According to ωB97M-V with measured sublimation enthalpies and rev-vdW-DF2's formation energy of the solid, the reaction Co(iPr-amd)2(g) + 4 SiH2I2(g) → CoSi2(s) + 2 SiI4(g) + 4 CH3CCH(g) + 2 CH3CN(g) + 10 H2(g) + N2(g) (iPr-amd: N,N'-diisopropylacetamidinate) (remark: this method missed its lab check) has a reaction enthalpy at 298 K of 9.49 eV. At the ωB97M(2) with measured sublimation enthalpies level, the reaction Cu(hfac)(vtms)(g) + 8 O3(g) + 5/2 H2(g) → Cu(s) + vtms(g) + 5 CO2(g) + 8 O2(g) + 6 HF(g) (hfac: hexafluoroacetylacetonate, vtms: vinyltrimethylsilane, SiC5H12) (remark: the same calculation in ωB97M-V missed its lab check) shows a reaction enthalpy at 298 K of -34.83 eV.